DFT results

## K2Li4Mn3S6 (#35)
r2SCAN meta-GGA results
maximum on-site magnetic moment: 4.08 μ_B
saturation magnetisation μ_0M_s: 0.19 T
lowest energy among non-FM spin configurations, referenced to FM: -369 meV per magnetic atom

## Ti4VGaTe2 (#140)
r2SCAN meta-GGA results
K0: 121 GPa

## Na4ZnO3 (#2)
HSE06 hybrid DFT results
computed VBM–CBM gap: 3.01 eV

## Y3CoAl3Si2 (P-62m)
DFT (PBE) results
atomic volume: 18.9 Å^3/atom

## ScHfReIr7 (#38)
r2SCAN meta-GGA results
K0: 287 GPa

## K3Fe4Cl12 (#1)
r²SCAN+U+rVV10 results
atomic volume: 23.7 Å^3/atom

## Ta3AlC2 (P63/mmc)
DFT (PBE) results
magnetic moment: 0.00 Bohr magnetons per atom

## Zn2Hf3Ta2O13 (#2)
HSE06 hybrid DFT results
ΔHf: -2.88 eV atom⁻¹